Simulation summary

We ran DFT-PBE on a (11-20)-oriented CuInSSe surface in No. 160 (8.0-Å-thick slab) and found that its ionization energy is 4.80 eV.
We ran DFT-PBEsol on a film with its surfaces parallel to the (110) planes of SiO2 (~12 Å thick) and found that its ionization energy is 8.00 eV.
When a neutral vacancy on the Ga sublattice in a sheet of GaS (36-atom supercell) is calculated with DFT-HSE06 (remark: doubtful), the ionization energy is 6.61 eV.
We ran DFT-PBEsol on a (11-20)-oriented Si2GeSn surface in No. 156 (H-passivated thin film, t = 6.1 Å) and found that its ionization energy is 5.06 eV.
We ran DFT-PBE on a (110)-oriented SnGeSi surface in No. 12 (H-passivated thin film, t = 7.9 Å) and found that its ionization energy is 4.98 eV.
When a film with its surfaces parallel to the (110) planes of KCl (t ≈ 8 Å, outermost K atoms replaced with Rb) is calculated with DFT-HSE06, the ionization energy is 6.16 eV.
We ran SCAN on a (11-20)-oriented K2PtSi2 surface in No. 164 (11.5-Å-thick slab) and found that its ionization energy is 3.50 eV.
We ran PBE+D3(BJ) on a sheet of InTe in P63/mmc (2 layers) and found that its ionization energy is 5.05 eV.
When a (11-20) film of GaSb (about 8 Å thick, with As for the outermost Sb) is calculated with DFT-PBE, the ionization energy is 5.03 eV.
We ran DFT-r2SCAN on a (11-20)-oriented In5PAs4 surface in No. 160 (4.3-Å-thick slab) and found that its ionization energy is 5.38 eV.
We ran PBEsol+D3(BJ) on a freestanding sheet of InGaSeTe in No. 156 (4 monolayers) (remark: doubtful) and found that its ionization energy is 4.65 eV.
We ran HSE06@PBE on a (11-20)-oriented hexagonal La2O2S surface (8.0-Å-thick slab) and found that its ionization energy is 4.89 eV.